Simulation summary

Compound, Case, Theory, Remark, Lower limit of log10 of the uptake rate on Ru(0001) over that on SiO2 (150 °C), Lower limit of log10 of the uptake rate on Ru(0001) over that on SiO2 (250 °C), Lower limit of log10 of the uptake rate on Ru(0001) over that on SiO2 (350 °C), Upper limit of log10 of the uptake rate on Ru(0001) over that on SiO2 (150 °C), Upper limit of log10 of the uptake rate on Ru(0001) over that on SiO2 (250 °C), Upper limit of log10 of the uptake rate on Ru(0001) over that on SiO2 (350 °C)
bare Ru(0001) surface relative to amorphous SiO2 with 4.1 OH nm⁻², "initial uptake of tricarbonyl(1,3-cyclohexadiene)ruthenium after the inhibitor butanal (100 Pa; a full layer wherever it stays), precursor at 10 Pa", transition-state theory on rev-vdW-DF2//r2SCAN+rVV10 (no better than guessing on published processes), "this method missed its lab check on sticking probabilities; first steps on ideal surfaces, not a film's selectivity; one patch of a glass that a learned potential made; the limits are for a further step that takes 1 s or no time; the slab has a lower form; this approach missed its lab check on selectivity; uptake on Ru(0001) may be too high; uptake on SiO2 may be too low", -10.5, -8.9, -7.8, -1.1, 0.5, -0.2